Computed values

Within harmonic transition-state theory on r2SCAN+rVV10//rev-vdW-DF2, the reaction Mo((CH3)3CN)2Cl2* → Mo((CH3)3CN)Cl2* + (CH3)3CN* on Mo(110) precovered with 2.3 (CH3)3CN per nm² (surface cell area 1.75 nm²) (remark: the same calculation in rev-vdW-DF2 missed its lab check on clean surfaces' barriers; the barrier may be too high, as the path starts above the reactants' lowest state; may be too fast, as any rise to the separated fragments isn't counted) is found to have a log10(reaction probability per collision from the gas) at 300 °C, site blocking by the layer ignored of 0.0.
the reaction SiH3N(CH3)2* → SiH2N(CH3)2* + H* on Co/Si-terminated CoSi(100) precovered with 4.3 PF3 per nm² (1.17 nm² cell) was studied in harmonic transition-state theory on rev-vdW-DF2 (remark: this method missed its lab check on clean surfaces' barriers; may be too fast, as any rise to the separated fragments isn't counted), where its log10(reaction probability per collision from the gas) at 300 °C, site blocking by the layer ignored equals 0.0.
Within harmonic transition-state theory on rev-vdW-DF2, BH2OC(CH3)(CHC(CH3)(O))(ads) → BHOC(CH3)(CHC(CH3)(O))(ads) + H(ads) on Rh(100) (remark: this method missed its lab check on barriers) is found to have a log10 of the reactive uptake coefficient per gas-surface collision at T = 300 °C of 0.0.
the reaction SiH3N(CH3)2* → SiH2N(CH3)2* + H* on Si-terminated NiSi2(111) precovered with 7.8 CO per nm² (1.15 nm² cell) was studied in harmonic transition-state theory on rev-vdW-DF2 (remark: this method missed its lab check on clean surfaces' barriers; the layer has a lower arrangement that the search missed; the layer is metastable; any barrier to entering the layer is left out; may be too fast, as any rise to the separated fragments isn't counted), where its log10(reaction probability per collision from the gas) at 300 °C, site blocking by the layer ignored equals -6.4.
the dissociation of adsorbed WF6 into adsorbed WF5 and F on I-covered, Si-terminated tetragonal WSi2(112) (4.8 I nm⁻²) (surface cell area 1.24 nm²) was studied in harmonic transition-state theory on RPBE//rev-vdW-DF2 (remark: the surface itself rearranges; the layer rearranges into a higher form than its reference, and a lower one may exist; the barrier may be far too high, as the top wasn't joined to the reactant; no saddle, as the path falls straight to the products; may be too fast, as any rise to the separated fragments isn't counted), where its log10(reaction probability per collision from the gas) at 300 °C, site blocking by the layer ignored equals -19.3.
the elementary step Ru(acac)2(CO)2* → Ru(CH3C(O)CHC(CH2)O)(acac)(CO)2* + H* on Ru(0001) with 7.5 O nm⁻² preadsorbed (1.59 nm² cell, acac: acetylacetonate) was studied in harmonic transition-state theory on rev-vdW-DF2 (remark: this method missed its lab check on clean surfaces' barriers; any barrier to entering the layer is left out; may be too fast, as any rise to the separated fragments isn't counted), where its log10(reaction probability per collision from the gas) at 300 °C, site blocking by the layer ignored equals 0.0.
Within harmonic transition-state theory on rev-vdW-DF2, the reaction Cu(P(CH3)3)(acac)* → Cu(acac)* + P(CH3)3* on Al-terminated θ-CuAl2(001) precovered with 5.5 CH3 per nm² (1.83 nm² cell, acac: acetylacetonate) (remark: this method missed its lab check on clean surfaces' barriers; the saddle has no imaginary mode on a rigid slab; the surface itself rearranges; the layer rearranges into a higher form than its reference, and a lower one may exist; may be too fast, as any rise to the separated fragments isn't counted; further bonds break past the saddle) is found to have a log10(reaction probability per collision from the gas) at 300 °C, site blocking by the layer ignored of 0.0.
the reaction Ir(CH2CHCHCH2)(Cp)* → Ir(Cp)* + CH2CHCHCH2* on Ir(111) precovered with 5.6 NH per nm² (surface cell area 1.61 nm²) was studied in harmonic transition-state theory on RPBE//rev-vdW-DF2 (remark: the layer has a lower arrangement that the search missed; counts from the reactant's rearranged layer; the top may be too high, as its layer is in a higher form than the reactant's; the search may have missed a lower arrangement of the layer; DFT didn't follow the whole path; may be too fast, as any rise to the separated fragments isn't counted), where its log10(reaction probability per collision from the gas) at 300 °C, site blocking by the layer ignored equals -30.9.